Simulation summary

| Crystal | Symmetry | System | Functional | Atomic volume [Å³/atom] |
|---|---|---|---|---|
| monoclinic ordered Si₀.₅Ge₀.₅ | Cm | (001) in-plane biaxial strain of -0.8% | GFN1-xTB (tight binding) | 23 |